| Formula | Space group | Case | Functional | Mean outward shift of the defect site's first shell of neighbours [Å] | Largest shift of a host atom [Å] |
|---|---|---|---|---|---|
| MgLaGa2Al | I-4m2 | neutral Al-on-Mg antisite, 25-atom cell | r2SCAN meta-GGA | -0.057 | 0.060 |